Simulation summary

formula, system, functional, remark, energy relative to the bulk rutile (P42/mnm) phase without strain [meV per cation], energy of the equally strained crystal that it was cut from relative to the bulk rutile (P42/mnm) phase without strain [meV per cation]
"free-standing (001)-oriented anatase TiO2 film (I41/amd, 6 cation layers thick)", "+2% in-plane biaxial strain, unpassivated", one-shot HSE06 on r2SCAN+rVV10 orbitals and geometries, not checked against measurements; these methods wrongly put other TiO2 phases below rutile, 290.9, -51.9